(1 1 0) RuNi surface (space group P4/mmm, tetragonal), slab thickness = 10.9 Å
functional: AM05
calculated bandgap energy: 0.00 eV

2H-SiC (space group P63mc), (11-20) surface, 7.7 Å film, hydrogen-capped
functional: PBEsol
distance between the slab's top and bottom atomic planes, not counting H: 6.135 Å
minimum interatomic distance excluding H atoms: 1.874 Å

wurtzite gallium(III) nitride (space group P6₃mc, hexagonal), tantalum-for-gallium substitution (Ta_Ga), biaxial ε∥ = +0.75% on (0001), doping level 1/18
functional: PET-OMat-S (machine-learned potential)
substitution energy: 1.32 eV

CaCrO4 (space group I41/amd), (110) surface, 5.2 Å film
functional: PBE
remark: doubtful
electron affinity χ: 4.94 eV

In₇P₂As₅ (space group R3m, rhombohedral)
functional: GFN1-xTB (tight binding)
shear modulus (VRH average): 15.61 GPa
Young's modulus E in the Hill approximation: 42.89 GPa
elastic stiffness coefficient c11: 81.04 GPa
elastic stiffness coefficient c12: 46.59 GPa
elastic stiffness coefficient c13: 41.58 GPa
elastic stiffness coefficient c33: 87.45 GPa

LiAg (space group P3m1), neutral Ag vacancy (site 1 of 2), 36-atom cell
functional: PBE
mean radial displacement of the defect's first coordination shell (positive outward): -0.032 Å
maximum host-atom displacement: 0.052 Å

LiAg3Pd2H4 (space group Amm2)
functional: r2SCAN
density: 8.111 g cm⁻³
average nearest-neighbour interatomic distance: 1.816 Å
length of lattice vector a: 4.571 Å
length of lattice vector b: 4.575 Å
lattice parameter c: 10.72 Å
average Ag nearest-neighbor distance: 1.975 Å

NbWO4 (space group P21/c)
functional: PBE
ΔEf: -1.91 eV per atom

SnTiSi₂O₈ (space group P3, trigonal)
functional: PBEsol
average electron effective mass: 2.61 m_e

BiSb₃Se₂Te₄ (space group Cm, monoclinic)
functional: PBE+D3(BJ)
mean interatomic distance between tellurium and its 3 nearest neighbouring atoms: 3.075 Å

(101̄0) Hg₂Na surface (space group P6/mmm, hexagonal), slab thickness = 17.9 Å
functional: revPBE
E_surf: 0.71 J/m2

Mo2STe3 (space group P3m1), As substituting for Te (site 2 of 3), 1 in 12
functional: LDA
calculated energy gap between occupied and unoccupied states: 0.000 eV

(112̄0) CoRh surface (space group P6̄m2, hexagonal), slab thickness = 7.9 Å
functional: r2SCAN
mean density of states in a window of roughly ±0.2 eV centred on EF: 0.900 states/eV per atom
spin polarisation in the vicinity of the Fermi level: -36.38 %
highest spin magnetic moment among all atomic sites: 2.220 μ_B

Ge3SSeTe (space group P3m1), sheet, 2 layers
functional: rev-vdW-DF2
cleaving energy: 1.15 J/m2

(0 1 0) AlBN₂ surface (space group Cm, monoclinic), slab thickness = 8.2 Å
functional: optB88-vdW
calculated lowest direct bandgap: 2.048 eV

Ti4AlSi3 (space group Pm), Ga substituting for Si (site 2 of 3), 8.33% Ga
functional: PBEsol
mean density of states in a window of roughly ±0.4 eV centred on EF: 0.533 states/eV per atom